First-principles data

Hg$_{2}$Mo$_{5}$O$_{16}$ (P2/c, no. 13); r2SCAN shifted to the HSE06 gap; n(0) 2.26; high-frequency dielectric constant 5.12; n at 589 nm 2.38; Δn (long-wavelength limit) 0.188; birefringence (λ = 589 nm) 0.253; Abbe's number 14
BaSc(AsO$_{4}$)$_{2}$ (C2/m, no. 12); r2SCAN shifted to the HSE06 gap; n(0) 1.78; high-frequency dielectric constant 3.17; n at 589 nm 1.86; Δn (long-wavelength limit) 0.237; birefringence (λ = 589 nm) 0.370; Abbe's number 10
RbZnPS4 (P21/m); r2SCAN+rVV10 shifted to the HSE06 gap; n(0) 2.06; high-frequency dielectric constant 4.24; n at 589 nm 2.12; Δn (long-wavelength limit) 0.157; birefringence (λ = 589 nm) 0.173; Abbe's number 23
Y$_{5}$Nb$_{2}$O$_{12}$ (C2/m, no. 12); r2SCAN shifted to the HSE06 gap; n(0) 2.21; high-frequency dielectric constant 4.88; Δn (long-wavelength limit) 0.420; birefringence (λ = 589 nm) 1.650; energy at which direct absorption first reaches 1 per micrometre 1.74 eV; computed offset of the absorption onset above the band gap 0.01 eV